Ru$_2$AgKO$_8$ (C2/m, no. 12) by r2SCAN meta-GGA -> calculated E$_g$ (insulating spin channel) 1.51 eV
Pd16Se7 (I-43m) by r2SCAN meta-GGA -> wavelength at the reflectance minimum 430 nm, R$_{min}$ at the reflectivity dip 38 %
MoNb$_2$Mg$_2$O$_8$ (C2/c, no. 15) by r2SCAN meta-GGA -> mean local plus induced spin moment per Mo atom 3.82 Bohr magnetons
Au$_5$HfSc$_4$ (P4/mmm, no. 123) by r2SCAN meta-GGA (remark: metallic, and in good metals electrons carry most of the heat) -> K/μ 3.04, v$_l$ 3.90 km/s, transverse speed of sound 1.87 km/s, v$_m$ 2.10 km/s, Debye temp. 233 K, κ$_{min}$ 0.59 W/m·K